r²SCANh run on scheelite-type YVO4 (I41/a, no. 88) finished: calculated least direct gap = 4.15 eV, density = 4.81 g/cm³, energy above competing phases = 25 meV/atom [measured: YVO4 (I41/amd): optical gap 4.0 eV (absorption edge, approximate), density 4.23 g/cm³ (single crystal, 300 K)]
r²SCAN+rVV10 run on BaCuSb2 (Cmcm) finished: energy of formation = -0.7 eV per atom
DFT-HSE06 run on RaSrTi2O6 (P4/mmm) finished: complexity factor of the electrons in HSE06 = 4, electron mass in HSE06, in the lightest direction = 0.72 mₑ, electron mass in HSE06, in the heaviest direction = 0.74 mₑ, least vertical distance from the electrons' band to the next, near its edge, in HSE06 = 0.00 eV, assured complexity factor of the electrons in HSE06 = 4, assured density-of-states mass of the electrons in HSE06 = 1.84 mₑ
DFT-r2SCAN run on bcc Mg, (100) surface finished: surface energy = 0.8 J/m² [measured: Mg (P63/mmc): mean surface energy 0.79 J/m²]
DFT-r2SCAN run on InNb3O9 (C2/c) finished: density = 3.67 g/cm³, energy above competing phases = 156 meV/atom, cohesive energy = 6.19 eV/atom
r²SCAN+rVV10 run on wurtzite MgSe finished: binding energy of a hydrogen-like donor = 73.7 meV, orbital radius of a hydrogen-like donor = 14.7 Å, static permittivity that screens a point charge = 6.7
DFT-r2SCAN run on CaCuIn5 (P4/mmm) finished: net moment = 0.0 μB per atom
DFT-r2SCAN run on B6 Ti1 V2 (P6/mmm, no. 191) finished: calculated band gap = 0.0 eV
the Bethe-Salpeter equation (on r²SCAN's bands) run on F6 Se1 (R-3, no. 148), gap: G0W0 finished: binding energy of the lowest singlet exciton by the Bethe-Salpeter equation = 4.254 eV, height of the first bright exciton above the lowest singlet = 1122 meV, separation of the lowest singlet from the first that isn't dark = 1122 meV, total oscillator strength of the first bright exciton = 1.20 per nm³, best-polarised oscillator strength of the first bright exciton = 1.8 per nm³, height of the lowest singlet exciton above the lowest triplet = 492.1 meV
DFT-r2SCAN run on Al5 Ba1 Cu1 Pt1 (Imm2, no. 44) finished: bulk modulus = 78 GPa
DFT-r2SCAN run on Mg1 Nd2 O6 Zr1 (P21/c, no. 14), (11-3) surface finished: surface energy = 1.4 J/m²
r²SCAN+rVV10, against HSE06's band edges run on Ag2 Hg1 Si1 Te4 (I-42m, no. 121), molybdenum dopant on a silver site finished: defect's deepest level, from the nearer band edge = 0.24 eV, peak of the defect's emission = 0.29 eV, defect's classical barrier to capture = 0.14 eV
DFT-PBEsol run on Dy1 Ni2 P2 (I4/mmm, no. 139) finished: density = 8.36 g/cm³, states at Fermi level = 0.31 per eV per atom
r²SCAN+rVV10 run on LiMoS2 (P-1) finished: bulk modulus = 91 GPa
DFT-r2SCAN run on Ir2 Si2 Th1 (I4/mmm, no. 139) finished: bulk modulus = 200 GPa
the study of adsorption in BEEF-vdW (on RPBE's structures) run on Mg2Au (Pnma), (210) surface finished: spread of the adsorption energy of H over BEEF-vdW's ensemble = 0.17 eV, spread of the adsorption energy of CO over BEEF-vdW's ensemble = 0.12 eV, spread of the adsorption energy of H less that of CO over BEEF-vdW's ensemble = 0.13 eV
the study of adsorption in HSE06 (starting from r²SCAN+rVV10's structures) run on Ga2 Si1 Te1 (I-42d, no. 122), (110) surface finished: adsorption energy of O by HSE06 = -0.04 eV, adsorption energy of S by HSE06 = -0.45 eV, adsorption energy of O less that of S by HSE06 = 0.41 eV
DFT-PBEsol run on Ce1 Mg1 Sn1 (Pnma, no. 62) finished: density = 6.01 g/cm³, energy above competing phases = 34 meV/atom, states at Fermi level = 2.97 per eV per atom
r²SCAN+rVV10 run on C1 Cd1 N2 (I-42d, no. 122), (210) surface (remark: perhaps lowered by a distortion) finished: surface energy = 0.6 J/m²
DFT-r2SCAN run on beta-Nb2N (P-31m, no. 162), (20-21) surface finished: work function = 3.4 eV
DFT-r2SCAN run on Bi3(Se2O5)(SeO3)3F (P21) finished: shear modulus = 20 GPa, Young's modulus = 49 GPa
GW (G0W0 from r²SCAN) run on Ba3OTe2 (Pnma), start: r²SCAN finished: calculated band gap = 3.2 eV
DFT-r2SCAN run on B2 Fe5 Ni3 Y2 (P6mm, no. 183) finished: density = 7.03 g/cm³, energy above competing phases = 21 meV/atom, cohesive energy = 5.11 eV/atom, states at Fermi level = 0.39 per eV per atom
DFT-PBEsol run on orthorhombic Cr3C2 finished: density = 7.04 g/cm³, energy above competing phases = -47 meV/atom, states at Fermi level = 0.74 per eV per atom [measured: density 6.68 g/cm³ (orthorhombic, X-ray density)]